DFT results

Formula	System	Method	Remark	Product O-H bond length (new bond) [Å]
hydroxylated α-cristobalite SiO2(101) (4.9 OH/nm², single silanols)	etch step (*O)HfF3 + HCl(g) → *OH + HfClF3(g) (HCl breaking the last Hf-O back bond; once the site has reacted with 2 HF; Hf in place of the reacting Si atom; the site also has a dative bond to *OH), in-plane cell area of 1.63 nm²	r2SCAN+rVV10	the reference surface relaxed to a lower form	0.97